[DFT-r2SCAN] Ga2Nb3 [No. 127], dilute Te solute: solution energy of Te = 0.02 eV, solution energy of Te at the solubility limit = 1.05 eV, ΔV per Te atom = 7.5 Å3, binding energy of the tellurium–vacancy complex = 1.33 eV
[DFT-r2SCAN] CNZr2 [No. 166], dilute Te solute: solution energy of Te = 4.69 eV, solution energy of Te at the solubility limit = 5.54 eV, ΔV per Te atom = 23.6 Å3